amorphous SiO2 with 4.1 OH/nm², reaction O-H* + Zr(NMe2)4 → O-Zr(NMe2)3* + HNMe2 (Zr(NMe2)4 = tetrakis(dimethylamido)zirconium) at a full inhibitor layer of acetic acid (bound by AcOH + OH* → C2H3O2* + H2O; 3.4 per nm²), less one molecule per cell,, 1.45 nm² cell, gas at 10 Pa / transition-state theory on optB88-vdW//r2SCAN+rVV10 (remark: not checked against measurements; from a constrained structure, not a true saddle; one patch of a glass that a learned potential made; the slab has a lower form; with estimated vibrations) / log10 of net reaction events per site per second at 150 °C, disregarding competing reactions 4.2 / log10 of net reaction events per site per second at 250 °C, disregarding competing reactions 4.1 / log10 of net reaction events per site per second at 350 °C, disregarding competing reactions 3.8